According to r2SCAN+rVV10, CaO in the rock-salt structure with Sr occupying 2 of the 16 Ca sites in the cell (single quasi-random supercell, zero stress) (remark: not checked against measurements) has an energy relative to 0.875 rock-salt CaO + 0.125 rock-salt SrO of 31.2 meV per formula unit.